DFT results

crystal & symmetry & functional & average partial charge on cesium by Bader partitioning [e] & average partial charge on indium by Bader partitioning [e] & average partial charge on bromine by Bader partitioning [e] \\
\hline
Cs3In2Br9 & P63/mmc & r²SCAN+rVV10 & 0.86 & 1.51 & -0.62 \\